First-principles data

With PBEsol, we obtain for beryllium- and oxygen-doped cubic rocksalt AlN (8.33% of cation sites and 8.33% of anion sites, respectively) (zero stress, one Al44Be4N44O4 special quasirandom structure (SQS)) (remark: the same calculation in r2SCAN+rVV10 missed its lab check) an energy difference from the wurtzite phase, E − E_wurtzite of 217.8 meV per formula unit.